Calculations on Ge/Sn-codoped ZrO2 in the antipolar Pbca phase, 3.12 cation% Ge and 3.12 cation% Sn (fully relaxed Zr30GeSnO64 supercell, one special quasi-random structure) with LDA (remark: not checked against measurements) yield a shortest edge of the pseudocubic cell of 4.982 Å, a middle edge of the pseudocubic cell of 5.023 Å and a longest edge of the pseudocubic cell of 5.195 Å.